DFT results

[r²SCAN+rVV10] gold scandium sulfide (AuScS₂) (space group R3̄m, #166): bulk modulus B = 74 GPa
[r²SCAN+rVV10] AgZnInTe3 (space group I-42d): bulk modulus B = 47 GPa